r²SCAN predicts that cubic KCa3Nb4O12 (space group Im-3) has a G of 93 GPa and a modulus of elasticity in tension of 239 GPa. HSE06 predicts that Zn2AlO2N (space group Cmc21) has a lattice contribution to the thermal conductivity at room temperature, maximum over all directions (Boltzmann transport, HSE06) of 26.83 W/(m·K). r²SCAN gives the (110) surface of cubic Co2FeGa (space group Fm-3m) a specific surface energy of 2.23 J m-2. r²SCAN gives Cu3Ga3Al (space group P-3m1) a r2SCAN resistivity of a square wire of width 8 nm at room temperature of 17.8 uOhm cm. HSE06 gives Ca3Hf2O7 (space group Cmc21) a computed smallest direct gap of 6.26 eV, a crystallographic density D_x of 6.12 g/cc and a decomposition energy ΔE_d (compound minus competing phases) of 16 meV per atom. r²SCAN predicts that triclinic ZnHf2Zr3Ta2O16 (space group P-1) has a G of 103 GPa and a modulus of elasticity in tension of 264 GPa. r²SCAN gives orthorhombic HfZrAl5Si (space group Pmm2) a crystallographic density D_x of 5.37 g/cc, a decomposition energy ΔE_d (compound minus competing phases) of 16 meV per atom, a crystal binding energy relative to isolated atoms of 4.80 eV atom⁻¹ and a density of states at the Fermi energy of 0.19 per eV per atom. r2SCAN+U predicts that NiGeO3 (space group Pnma) has a V/N of 10.7 Å³/atom. r²SCAN predicts that triclinic Sr4HfN4 (space group P-1) has a crystallographic density D_x of 5.53 g/cc, a decomposition energy ΔE_d (compound minus competing phases) of -49 meV per atom and a crystal binding energy relative to isolated atoms of 4.79 eV atom⁻¹. r2SCAN+rVV10 predicts that cubic VIrGe (space group F-43m) has a G of 74 GPa and a modulus of elasticity in tension of 199 GPa. r²SCAN predicts that B2CN (space group Pmma) has a root-mean-square Fermi speed ⟨v_F²⟩^(1/2) of 10.43 10⁵ m/s, a plasma energy along the a direction of 7.22 eV, an ω_p,b of 6.63 eV and a plasma frequency for light polarized along c of 1.14 eV. r²SCAN gives orthorhombic Li2In3Si2As (space group Imm2) a crystallographic density D_x of 4.53 g/cc, a decomposition energy ΔE_d (compound minus competing phases) of 71 meV per atom and a crystal binding energy relative to isolated atoms of 3.06 eV atom⁻¹.